PBEsol on HSE06 geometries gives a defect pair of a Ga dopant on a Mg site and a Ti dopant on a Mg site in MgO (magnesium oxide) (charge -1, spin 1, about C2v symmetry, nucleus: Mg with 6 O at 2.10 to 2.15 Å, 2.87 Å from the atom with the most spin, mean of 4 alike) a C_Q(²⁵Mg) of 2.69 MHz and a Voronoi spin population of the atom of 0.020 electrons.
PBEsol on HSE06 geometries gives a defect pair of a Mg dopant on a Ga site and a Mg dopant on a Ga site in beta-gallium oxide (charge +1, spin 3/2, on the Ga site with 6 O at a mean 2.00 Å and the Ga site with 6 O at a mean 2.00 Å, about C1 symmetry, nucleus: Mg with 6 O at 2.01 to 2.15 Å, part of the defect, 3.58 Å from the atom with the most spin) a C_Q(²⁵Mg) of -3.67 MHz and a Voronoi spin population of the atom of -0.002 electrons.